Computed values

PBEsol gives the step along [010] on the Al-ended (100) surface of NiAl in Pm-3m (unreconstructed, one layer high, from the vicinal (401) surface with terraces 11.4 Å wide, lowest-energy edge termination in PBEsol at midway chemical potentials, whose least coordinated atom is Al with 8 neighbours, with 0.5 fewer Al atoms per period than the crystal and its terraces would have) (remark: such dipoles came out smaller than the few measured ones) a step dipole moment per period (positive if it lowers the work function) of -0.141 D.